{"compound": "W", "space_group": "Im-3m", "system": "step along [0-11] (that of faces tilted towards (100)) on the (211) surface, unreconstructed, one layer high", "method": "r2SCAN+rVV10 on rescaled PBEsol geometries", "remark": "this method missed its lab check; not converged with the slab's thickness or the k-mesh; run without spin, though a magnetic state lies lower; depends on the convention for the terraces' area, here their perpendicular projection", "step energy per unit length normalized to that of the step along [-111]": 2.12}